{"formula": "Si-site P at the (011) twin boundary in the C54 phase of TiSi2", "case": "1.13 nm² of boundary area per solute atom, cell axes in order of increasing length a, b, c", "xc": "r²SCAN", "remark": "not checked against measurements; the fracture surfaces are metastable", "Rice-Wang change in the work of separation per solute atom (negative if embrittling) (solute left where the cleavage finds it) [eV]": -0.49, "change in the work of separation per area (solute left where the cleavage finds it) [J/m²]": -0.07, "free-surface segregation energy from a substitutional site in bulk TiSi2 (negative if bound) (solute left where the cleavage finds it) [eV]": -0.46}
{"formula": "hydroxylated monoclinic ZrO2(-111), with 4.5 bridging OH per nm²", "case": "reaction [C5H13O2Si]* + Ru(EtCp)2 → EtCp* + [C5H13O2Si]Ru(EtCp)* (Ru(EtCp)2 = bis(ethylcyclopentadienyl)ruthenium) at a full inhibitor layer of trimethoxy(propyl)silane (bound by Si(nPr)(OMe)3 + H* → SiC5H13O2* + CH4O; 2.3 per nm²), 1.33 nm² cell", "xc": "HSE06-D3(BJ)//r²SCAN+rVV10", "remark": "not checked against measurements; from a constrained structure, not a true saddle; its electronic state is in doubt", "transition-state energy (relative to the separated reactants) [eV]": 4.76, "activation barrier (from the adsorbed state) [eV]": 5.54}
{"formula": "polar Pca2_1 Hf0.5Zr0.5O2(111) slab between the (0001) faces of two ruthenium electrodes shorted together", "case": "6 cation planes thick, ordered alloy, hcp Ru strained to fit the film, abrupt single-domain model, polarization counted from cubic fluorite, with Si in place of all the outermost cations at its top interface, polarized away from the top interface", "xc": "PBEsol on r²SCAN+rVV10 geometries", "remark": "the same calculation in HSE06 missed its lab check; the film became distorted at an interface", "electron barrier (interface that the polarization points away from) [eV]": 1.41, "electron barrier (interface that the polarization points toward) [eV]": 1.69, "hole barrier (interface that the polarization points away from) [eV]": 2.52, "hole barrier (interface that the polarization points toward) [eV]": 2.24}
{"formula": "aqueous conversion of [Pb(C2O4)(H2O)2] (distorted seesaw, singlet, ligand bound by 2 carboxyl O) to [Pb(C2O4)(H2O)] (trigonal pyramidal, singlet, ligand bound by 2 carboxyl O)", "case": "balanced by liquid water; ligand, in any protonation state: oxalate", "xc": "LC-ωPBE-D3(BJ)/SMD//B3LYP-D4 with no outer waters", "remark": "not checked against measurements", "standard Gibbs energy change at 25 °C [kJ/mol]": -4.8}
{"formula": "gaseous SnMe(NMe2)2", "case": "name: bis(dimethylamido)(methyl)tin", "xc": "binary-encounter-Bethe (BEB) theory on Hartree-Fock orbitals with an ωB97M-V threshold", "remark": "not checked against measurements; its ionization threshold is unsure", "electron-impact ionization rate coefficient (Maxwellian electrons, kT = 2 eV) [m³/s]": 1.1e-15, "electron-impact ionization rate coefficient (Maxwellian electrons, kT = 3 eV) [m³/s]": 6.2e-15, "electron-impact ionization rate coefficient (Maxwellian electrons, kT = 5 eV) [m³/s]": 3.4e-14, "electron-impact ionization rate coefficient (Maxwellian electrons, kT = 10 eV) [m³/s]": 1.6e-13}
{"formula": "bare Cu(111) surface", "case": "reaction Hf(NEtMe)4 → Hf(NEtMe)3* + NEtMe* (Hf(NEtMe)4 = tetrakis(ethylmethylamido)hafnium) at a full inhibitor layer of butylphosphonic acid (bound by BuPO3H2 → PC4H10O3* + ½ H2; 5.4 per nm²), 10 Pa gas pressure, 1.48 nm² cell", "xc": "transition-state theory on rev-vdW-DF2//r²SCAN+rVV10", "remark": "not checked against measurements; a surface atom is drawn up, over an unknown barrier; from a constrained structure, not a true saddle; its electronic state is in doubt; the final products' energy is unknown; with estimated vibrations", "log10 of the net rate per site in s⁻¹, ignoring competing reactions (150 °C)": -43.7, "log10 of the net rate per site in s⁻¹, ignoring competing reactions (250 °C)": -36.4, "log10 of the net rate per site in s⁻¹, ignoring competing reactions (350 °C)": -31.5}
{"formula": "bixbyite yttrium oxide", "case": "Cd-for-Y substitution, 8a site, CN = 6 (O), d_avg = 2.28 Å", "xc": "r²SCAN", "remark": "this charge state isn't settled", "distance from the Cd atom to its nearest neighbour, O (charge +1) [Å]": 2.27, "displacement of the Cd atom from the lattice site (charge +1) [Å]": 0.00, "distance from the Cd atom to its nearest neighbour, O (charge -3) [Å]": 2.65, "displacement of the Cd atom from the lattice site (charge -3) [Å]": 0.80}
{"formula": "an isolated pair of neutral Sr and In atoms", "case": "lowest electronic state found, positive if the In end is positive", "xc": "scalar-relativistic r²SCAN", "dipole moment (0.3 Å apart) [D]": -2.07, "dipole moment (0.35 Å apart) [D]": -3.48, "dipole moment (0.4 Å apart) [D]": -0.53, "dipole moment (0.45 Å apart) [D]": -2.12, "dipole moment (0.5 Å apart) [D]": -1.59, "dipole moment (0.6 Å apart) [D]": -2.84}
{"formula": "cluster of 5 Ru atoms on a WS2 monolayer", "case": "lowest total energy among the structures sampled, no cluster-surface reaction", "xc": "rev-vdW-DF2", "remark": "the same calculation in r2SCAN+rVV10 missed its lab check", "binding energy per atom against isolated adatoms (positive if bound) [eV]": 1.49, "energy to detach one atom as an isolated adatom [eV]": 1.97, "energy per atom relative to the bulk metal [eV]": 2.80, "binding energy per atom against free atoms (positive if bound) [eV]": 4.36}
{"formula": "C36 Cr2Ti", "case": "structure optimized with r2SCAN", "xc": "r²SCAN", "mean Fermi velocity [×10⁵ m/s]": 3.68}
{"formula": "a single Ir adatom at an A step (with a square microfacet), with Ni in every second site of its edge, of Ir(111)", "xc": "RPBE", "remark": "the same calculation in r2SCAN+rVV10 missed its lab check on barriers; the adatom is metastable, as it's lower once it enters or rearranges the surface; the added element's arrangement is assumed", "hopping barrier on the upper terrace [eV]": 0.516, "hopping barrier along the step's foot [eV]": 1.277, "barrier for descending the step by a hop, from its upper edge [eV]": 0.768, "Ehrlich-Schwoebel barrier by a hop (descent saddle less terrace saddle) [eV]": 0.186, "barrier for descending the step by exchange, from its upper edge [eV]": 0.239, "Ehrlich-Schwoebel barrier by exchange (descent saddle less terrace saddle) [eV]": -0.343}
{"formula": "gaseous Nb(SiF2I)I4", "xc": "ωB97X-D3(BJ)", "dipole moment [D]": 1.03}
{"formula": "amorphous In-Ga-Zn oxide (In:Ga:Zn = 2:1:1)", "case": "In atom (neighbours O at 2.06, 2.13, 2.14, 2.19 and 2.24 Å; nearest metal Zn at 2.99 Å; 4.34 Å from the defect) at an O vacancy holding two H (charge +1; as two H on metals; the missing O was bonded to 1 In, 1 Ga and 2 Zn; nearest metals In at 1.8 Å, Zn at 2.2 Å, Zn at 2.2 Å, Ga at 2.3 Å and Zn at 3.5 Å)", "xc": "LAK on r²SCAN geometries", "remark": "a learned potential made the glass; the structure isn't a minimum in HSE06; this form is never the stable one in HSE06", "net s spin on the atom (in its PAW sphere) [electrons]": -0.001, "net p spin on the atom (in its PAW sphere) [electrons]": -0.001, "net d spin on the atom (in its PAW sphere) [electrons]": 0.001}
{"formula": "Si(110), with one H on each top Si atom", "case": "etch step (*Si)(*SiH)SiF2 + HF(g) + HF(g) → (*SiH)SiF3 + *SiH + HF(g) (HF breaking the Si-Si back bond, with a second HF as the proton's relay; once the site has reacted with 1 HF), 1.25 nm² cell", "xc": "r²SCAN+rVV10", "remark": "not checked against measurements", "co-adsorption energy of both molecules before reaction (negative if bound) [eV]": -0.75, "reaction energy (from the separated reactants to the separated products) [eV]": -1.98, "reaction energy (from the separated reactants to the adsorbed products, before desorption) [eV]": -2.14, "desorption energy of the gaseous product [eV]": 0.16}
{"formula": "an adlayer of CH3O on Ni/Si-terminated NiSi(010) (axes b < a < c)", "case": "1.16 nm² cell", "xc": "rev-vdW-DF2", "remark": "not checked against measurements; the surface itself rearranges; at best metastable in rev-vdW-DF2; may be far too high, as forms that rebuild the surface were set aside", "mean formation energy per adsorbate (11.3 per nm², against CH4(g), H2O(g) and H2(g)) [eV]": 0.60, "mean formation energy per adsorbate (12.1 per nm², against CH4(g), H2O(g) and H2(g)) [eV]": 0.88}
{"formula": "hydroxyl-covered monoclinic HfO2(001) with 7.6 bridged OH groups per nm²", "case": "band of the bend of OH bonded to two Hf (the 3rd highest in wavenumber of 3 such; 2 modes per cell) at the reacting site after the step O-H* + SiMe3(NMe2) → O-SiMe3* + HNMe2, 1.1 nm² surface cell", "xc": "GGA-PBEsol", "remark": "not checked against measurements; the product may have lower forms", "infrared intensity (per cell, field normal to the surface) [km/mol]": 10}
{"formula": "O-deficient, Gd-doped monoclinic ZrO2 (P21/c), 6.25% of cation sites holding Gd and 1.56% of O sites empty for charge neutrality", "case": "ε_xx = ε_yy = 0% referred to the polar phase's (001) plane, this phase's own lowest-energy orientation, one SQS realization, Zr30Gd2O63", "xc": "GGA-PBEsol", "remark": "not checked against measurements", "energy relative to the polar Pca21 film [meV per formula unit]": -33.1}
{"formula": "an isolated pair of neutral Ge and I atoms", "case": "lowest electronic state found, spin-unrestricted", "xc": "scalar-relativistic Hartree-Fock", "remark": "unlike r2SCAN's", "net number of unpaired spins (0.4 Å apart)": 3, "net number of unpaired spins (0.7 Å apart)": 1}
{"formula": "Pca2_1 Hf0.5Zr0.5O2 (111) slab in vacuum (2 cation layers)", "case": "polar c axis, alternating Hf and Zr planes, relaxed in-plane lattice parameters, as-cut areas used, clean surfaces labeled by the as-cut polarization", "xc": "r²SCAN+rVV10", "remark": "not checked against measurements; the film left that phase as it relaxed, and what it became depends on the search", "spacing between cation layers 1 and 2 (counted from the polarization's positive face) [Å]": 3.189}
{"formula": "Al(CH3)3* on Al/Ir-terminated IrAl(110)", "xc": "detailed balance with unit sticking on RPBE//rev-vdW-DF2", "remark": "the same calculation in rev-vdW-DF2 missed its lab check on binding energies; a bond is so stretched that an adsorbate may be little more than its pieces; some starts fell apart, so it may be short-lived", "log10 of the desorption rate constant in s⁻¹ (200 °C)": 10.0, "log10 of the desorption rate constant in s⁻¹ (300 °C)": 11.3, "log10 of the desorption rate constant in s⁻¹ (400 °C)": 12.1}
{"formula": "an O vacancy holding one H in amorphous InGaZnO4 (cooled at 270 K/ps)", "xc": "HSE06 (relaxed in HSE06)", "remark": "a learned potential made the glass; not checked against measurements; the RPA puts such levels lower in energy; leaves out sites that trap nothing; some of its traps are shallow in r2SCAN, and may ionise in a larger cell", "standard deviation over sites of the transition level (+1/-1) [eV]": 0.38, "standard deviation over sites of the transition level (+1/-1, after any downhill hop at each charge) [eV]": 0.34}
{"formula": "Ta(NH3)Cl4* decomposition to TaCl4* and NH3* over the N-terminated (10-11) facet of epsilon-TaN", "xc": "r²SCAN+rVV10//rev-vdW-DF2", "remark": "the same calculation in rev-vdW-DF2 missed its lab check", "activation barrier from the adsorbed reactant [eV]": 1.10}
{"formula": "perovskite SrTiO3 with 1 Bi for Sr and 1 Li for Sr in 8 formula units", "case": "lowest arrangement found, stress-free, space group P4mm", "xc": "DD-PBE0 on r²SCAN+rVV10 geometries", "remark": "not checked against measurements", "theoretical band gap [eV]": 3.60}
{"formula": "isolated neutral C–Re atom pair", "case": "lowest electronic state found, classical scattering, repulsive part of the potential, vs. center-of-mass energy", "xc": "scalar-relativistic MP2", "remark": "not checked against measurements", "momentum-transfer cross section (at 100 eV) [Å²]": 2.57, "momentum-transfer cross section (at 300 eV) [Å²]": 1.58, "momentum-transfer cross section (at 1000 eV) [Å²]": 0.793, "momentum-transfer cross section (at 3000 eV) [Å²]": 0.372}